Calculated properties

| crystal | space group | theory | remark | mixing energy relative to V2O5 and Nb2O5 in the Pmmn structure [meV/atom] |
|---|---|---|---|---|
| VNb3O10 | Pm, monoclinic | r²SCAN+D3(BJ) | doubtful: the cell and its end members may not have kept one structure | 14.34 |
| VNbO5 | Pmn2_1, orthorhombic | optB86b-vdW | doubtful: it includes the strain energy of another functional's geometry | 20.63 |